Simulation summary

LiAlSi2O6 (C222)
functional: DFT-r2SCAN
E_form: -3.03 eV per atom
experiment: LiAlSi2O6 (α-spodumene, C2/c): formation enthalpy -729.4 kcal/mol